molybdenite (MoS2) [#194], V_Mo–P_S pair, 2H polytype, at the measured lattice, charge -3, C1 but nearly Cs symmetry by GGA-PBEsol (remark: the structure may be metastable in r2SCAN) -> length of the defect's P-S bond 2.087 Å